Simulation summary

With PET-OMAD-S (machine-learned potential), we obtain for TlGaBiI (P6₃mc, no. 186) (remark: without LO-TO splitting) a highest zone-center phonon frequency of 173 cm-1.

Calculations on Ag2TaNbO6 (R3) with MACE-MPA-0 (machine-learned potential) (remark: without LO-TO splitting) yield a highest zone-center phonon frequency of 868 cm-1.